First-principles data

r2SCAN+rVV10 predicts that a substrate-free (100) film of beta-Ga2O3 (C2/m) made up of 6 cationic layers (indices based on a 12.2 × 3.0 × 5.8 Å unit cell, 2×1 in-plane supercell, no adsorbates) (remark: not checked against measurements) has a surface stress f along the 6.08 Å cell axis (f > 0 for tension) of 3.32 N/m, a surface stress τ transverse to the 6.08 Å unit-cell edge (τ > 0 tensile) of 1.53 N/m and an absolute in-plane shear surface stress parallel to the 6.08 Å cell edge of 0.00 N/m.

rev-vdW-DF2//r2SCAN+rVV10 predicts that the reaction [C4H9S]* + Ti(NMe2)4 → NMe2* + [C4H9S]Ti(NMe2)3 (Ti(NMe2)4 = tetrakis(dimethylamido)titanium) at a full inhibitor layer of butanethiol (bound by BuSH → C4H9S* + ½ H2; 5.7 per nm²), less one molecule per cell, on bare Ru(0001) (1.57 nm² cell) (remark: not checked against measurements; from a constrained structure, not a true saddle) has a transition-state energy relative to the separated reactants of 3.89 eV and a ΔE‡ (from the adsorbed state) of 4.45 eV.

r²SCAN gives diffusion of the Si vacancy along the coincidence interface of C54 TiSi2(001) with Ti-terminated TiN(111) (supercell of 7:19 surface unit cells, 4.2° in-plane rotation, -3.1% and -3.6% strain applied to TiN, indexed with a < b < c) (remark: this method missed its lab check; an idealized interface; the host has moments that may be an artifact; not relaxed in its magnetic state; the interface was relaxed in a higher electronic state) a migration barrier Em, [110] direction of 1.20 eV, an Em in the plane, perpendicular to [110] of 1.20 eV, a lowest-direction migration energy relative to bulk of 0.81 eV and a migration barrier in the easiest direction minus the bulk's, plus the segregation energy of -1.04 eV.

r²SCAN predicts that an intact O2 molecule in the interstitial space of amorphous In–Ga–Zn oxide (In/Ga/Zn = 1/3/2) (charge -1, as a superoxide ion, with O bonded to Ga at 2.20 Å, Ga at 2.21 Å, and O bonded to no metal) (remark: a learned potential made the glass) has an interatomic distance in the O–O bond of 1.321 Å, a largest harmonic vibrational wavenumber with only the defect atoms free to move of 1189 cm^-1 and an average Bader charge of those O atoms of -0.40 e.

r²SCAN gives substitutional F on the O site in amorphous In-Ga-O (In:Ga = 1:1) (3-fold O site, pre-defect distances 1.90/1.92 Å to Ga and 2.24 Å to In) (remark: a learned potential made the glass; not checked against measurements; one site in one model; may include the glass's own relaxation; in a larger cell the conduction band may take its electrons) a (−/+) defect level below the bottom of the conduction band of -0.90 eV.

harmonic transition-state theory on r2SCAN+rVV10//rev-vdW-DF2 predicts that the conversion of adsorbed CH2C(C)NCHC and adsorbed oxygen into adsorbed CHC(C)NCHC and adsorbed OH on Ni(111) (remark: the same calculation in rev-vdW-DF2 missed its lab check on barriers) has a log10(kf/s⁻¹) at 200 °C, per site at unit coverages of 0.8, a log10(kf/s⁻¹) at 300 °C, per site at unit coverages of 3.0, a log10(kf/s⁻¹) at 400 °C, per site at unit coverages of 4.5 and a log10 of the site-normalized backward rate constant in s⁻¹ at unit coverages, 300 °C of 4.4.

r2SCAN+rVV10 predicts that As substituting for Se in free-standing monolayer 2H-MoSe2 (remark: not checked against measurements) has an E_f^0 referenced to solid arsenic and solid selenium of 1.76 eV.

r²SCAN predicts that a Zn atom (bonded to 4 O; 3.91 Å from the defect) at interstitial H (charge +1; as a hydroxyl; nearest metals Zn at 2.3 Å, Zn at 2.4 Å, Zn at 2.4 Å, In at 2.5 Å and Ga at 3.0 Å) in In-Ga-Zn oxide (amorphous, 4:2:3 metal atomic ratio) (remark: not checked against measurements; a learned potential made the glass; without the cell's charged background, about 0.2 eV higher per unit of positive charge; with the core hole its sign may differ) has a Zn 1s XPS binding energy shift (initial-state approximation) referenced to the mean of all Zn sites in the defect-free film of 0.33 eV and an initial-state Zn 1s core-level shift (CLS) from the same atom's binding energy in the pristine structure of 0.02 eV.